When A15 Ti₃Ir is calculated with DFT-PBEsol, the formation energy is -0.59 eV/atom.

We ran DFT-PBEsol on CuMnO₂ [P1̄, triclinic] (biaxially strained by +2% in the (001) plane, cell otherwise fixed) (remark: doubtful) and found that its hole mass (harmonic mean over directions) is 2.731 m_e.

We ran DFT-HSE06 on MgLa3N [Pmmm] (-3% biaxial strain in the (010) plane, other dimensions held) and found that its density of states within about 0.2 eV of the Fermi level is 0.818 states/eV per atom, its energy relative to the unstrained cell is 14.32 meV/atom and its mean in-plane stress, positive in tension is -2.802 GPa.

We ran SCAN+rVV10 on TaTiC [R3m, rhombohedral] (remark: doubtful: it includes the strain energy of another functional's geometry) and found that its formation energy is -0.65 eV/atom.

When CuSnS3 [P21/m] is calculated with MS0 (remark: doubtful: it includes the strain energy of another functional's geometry), the formation energy is -0.19 eV/atom.

When K₂CdSnI₆ [R3, rhombohedral] (ε_biax = -1% in the (0001) plane) is calculated with MGGAC, the electron effective mass is 0.38 m_e.

We ran PET-MAD-S 1.6 (machine-learned potential) on Ta₅Pd₂ [I4/mmm, tetragonal] and found that its elastic constant C44 is 79.65 GPa and its Poisson's ratio (Hill average) is 0.363.

We ran DFT-PBEsol on CuGaTi2Se6 [R3] and found that its formation energy is -0.73 eV/atom.